Calculated properties

Calculations on Al₅Pt₂Ti (space group No. 10) with r2SCAN+rVV10 yield a density of states within about 0.2 eV of the Fermi level of 0.482 states/eV per atom.

Calculations on Co₂SmP₂ (space group No. 139) (ε_[001] = -0.8%, uniaxial) with r2SCAN+SOC (remark: doubtful: the cells may be in different spin or electronic states, so their differences needn't come from the stated change) yield a density of states within about 0.2 eV of the Fermi level of 0.906 states/eV per atom, a largest spin moment on one atom of 5.131 μB and a largest orbital moment on one atom, in size of 0.690 μB.

With BLYP, we obtain for Cu₃Sr₂O₅ (space group No. 65) (biaxially strained by +2% in the (010) plane) a density of states within about 0.2 eV of the Fermi level of 0.320 states/eV per atom.

Calculations on CuCdTa (space group No. 129) with GGA-PBEsol yield a density of states within about 0.2 eV of the Fermi level of 0.566 states/eV per atom.

With HSE06, we obtain for BiSc₄Se₃ (space group No. 47) ([010] axis strained by +2.4%, remaining dimensions unchanged) a density of states within about 0.2 eV of the Fermi level of 0.461 states/eV per atom, an energy relative to the unstrained cell of 6.939 meV/atom and a uniaxial stress, positive in tension of 3.994 GPa.

Calculations on CoIn8 (space group P-62m) (-1.5% biaxial strain in the (0001) plane) with r²SCAN yield a density of states within about 0.2 eV of the Fermi level of 0.463 states/eV per atom and a mean in-plane stress, positive in tension of -1.243 GPa.

Calculations on Ru₂MoNb₃ (space group No. 123) (ε_[001] = +1.5%, uniaxial) with LDA (remark: doubtful: the k-mesh, or the interpolation on it, may be too coarse) yield a density of states within about 0.2 eV of the Fermi level of 0.812 states/eV per atom.

With r²SCAN, we obtain for InFe (space group No. 191) (parallel spins) a density of states within about 0.2 eV of the Fermi level of 0.528 states/eV per atom, a spin polarisation near the Fermi level of -38.22 % and a largest spin moment on one atom of 2.586 μB.